We ran HSE06-D3(BJ)//r²SCAN+rVV10 on HfCl4 adsorbed on a full inhibitor layer of 1,3-diisopropylimidazol-2-ylidene (bound by IiPr + H* → C9H17N2*; 0.7 per nm²) on amorphous SiO2 with 4.1 OH per nm² (1.45 nm² cell) (remark: not checked against measurements; includes a rearrangement of the surface; one patch of a glass that a learned potential made; the slab has a lower form) and found that its adsorption energy for molecular (undissociated) adsorption, negative if favorable is -2.53 eV.